Calculated properties

short-circuited Ru(0001)/wurtzite Zn0.67Mg0.33O(0001)/Ru(0001) capacitor, 8 cation planes thick, ordered alloy with zigzag chains of the rarer cation, hcp Ru strained to fit the film, abrupt single-domain model / r2SCAN+rVV10 (remark: this method missed its lab check; a band edge is near the Fermi level in r2SCAN+rVV10, so carriers may spill into the film; includes any change in the interface's bonding) / change in electron Schottky barrier height on polarization reversal (P away from minus toward the electrode): -1.06 eV / eff. screening length: -0.053 angstrom
w-Al0.67Sc0.33N(0001) capacitor (Au(001) electrodes, shorted, V = 0), 8 cation planes thick, ordered alloy with zigzag chains of the rarer cation, fcc Au strained to fit the film, abrupt single-domain model / PBEsol with a finer k-mesh on r2SCAN+rVV10 geometries (remark: the same calculation in r2SCAN+rVV10 missed its lab check; includes any change in the interface's bonding) / change in electron Schottky barrier height on polarization reversal (P away from minus toward the electrode): 0.55 eV
(001)-oriented polar orthorhombic ZrO2 (space group Pca2_1) between short-circuited (110)-oriented tungsten electrodes, 8 cation planes thick, bcc W strained to fit the film, abrupt single-domain model, polarization counted from cubic fluorite, with 1 O added for each outermost cation at its top interface, at the top electrode / PBEsol on r2SCAN+rVV10 geometries (remark: the same calculation in r2SCAN+rVV10 missed its lab check; includes any change in the interface's bonding) / change in electron Schottky barrier height on polarization reversal (P away from minus toward the electrode): 0.52 eV
ferroelectric orthorhombic (Pca2_1) Hf0.5Zr0.5O2(001) sandwiched between RuAl(110) electrodes under short-circuit conditions, 8 cation planes thick, ordered alloy, CsCl-type RuAl strained to fit the film, abrupt single-domain model, polarization counted from cubic fluorite, with 1/2 F added for each outermost cation at its top interface, at the top electrode / spin-polarized r2SCAN+rVV10 on geometries relaxed without spin (remark: the same calculation in r2SCAN+rVV10 missed its lab check; includes any change in the interface's bonding) / change in electron Schottky barrier height on polarization reversal (P away from minus toward the electrode): -0.65 eV
(001)-oriented polar orthorhombic Hf0.5Zr0.5O2 (space group Pca2_1) between short-circuited (110)-oriented molybdenum electrodes, 8 cation planes thick, ordered alloy, bcc Mo strained to fit the film, abrupt single-domain model, polarization counted from cubic fluorite, with Zn in place of all the outermost cations and 1 O removed for each outermost cation at its top interface, at the top electrode / PBEsol on r2SCAN+rVV10 geometries (remark: the same calculation in r2SCAN+rVV10 missed its lab check; includes any change in the interface's bonding) / change in electron Schottky barrier height on polarization reversal (P away from minus toward the electrode): 0.65 eV
a shorted capacitor of polar (Pca21) ZrO2 (001) between Mo(110) electrodes, 8 cation planes thick, bcc Mo strained to fit the film, abrupt single-domain model, polarization counted from cubic fluorite, with 1 O removed for each outermost cation at its top interface, at the top electrode / LDA on r2SCAN+rVV10 geometries (remark: the same calculation in r2SCAN+rVV10 missed its lab check; a band edge may be pinned at the Fermi level; includes any change in the interface's bonding) / change in electron Schottky barrier height on polarization reversal (P away from minus toward the electrode): 0.62 eV
short-circuited TiN(111)/Hf0.5Zr0.5O2(001)/TiN(111) capacitor with a polar Pca2_1 film and Ti-terminated electrodes, 8 cation planes thick, ordered alloy, rock-salt TiN strained to fit the film, abrupt single-domain model, polarization counted from cubic fluorite, with Ta in place of all the outermost cations and 1/2 O added for each outermost cation at its top interface, at the bottom electrode / LDA on r2SCAN+rVV10 geometries (remark: the same calculation in r2SCAN+rVV10 missed its lab check; includes any change in the interface's bonding) / change in electron Schottky barrier height on polarization reversal (P away from minus toward the electrode): 0.46 eV
short-circuited HfN(111)/wz-Al0.75Y0.25N(0001)/HfN(111) heterostructure with each electrode terminated by its Hf plane, 8 cation planes thick, ordered alloy with zigzag chains of the rarer cation, rock-salt HfN strained to fit the film, abrupt single-domain model / LDA on r2SCAN+rVV10 geometries (remark: the same calculation in r2SCAN+rVV10 missed its lab check; includes any change in the interface's bonding) / change in electron Schottky barrier height on polarization reversal (P away from minus toward the electrode): -0.48 eV
a shorted capacitor of wurtzite Al0.86B0.14N (0001) between N-ended TiN(111) electrodes, 8 cation planes thick, ordered alloy with zigzag chains of the rarer cation, rock-salt TiN strained to fit the film, single domain / PBEsol on r2SCAN+rVV10 geometries (remark: the same calculation in r2SCAN+rVV10 missed its lab check; an electrode reconstructed; an interface reacted; includes any change in the interface's bonding) / change in electron Schottky barrier height on polarization reversal (P away from minus toward the electrode): 0.04 eV
short-circuited RuO2(100)/Hf0.5Zr0.5O2(001)/RuO2(100) capacitor with a polar Pca2_1 film and O-terminated electrodes, 8 cation planes thick, ordered alloy, rutile RuO2 strained to fit the film, abrupt single-domain model, polarization counted from cubic fluorite, with 1/2 H added for each outermost cation at its top interface, at the top electrode / PBEsol on r2SCAN+rVV10 geometries (remark: the same calculation in r2SCAN+rVV10 missed its lab check; an electrode reconstructed; sensitive to spin; includes any change in the interface's bonding) / change in electron Schottky barrier height on polarization reversal (P away from minus toward the electrode): 0.75 eV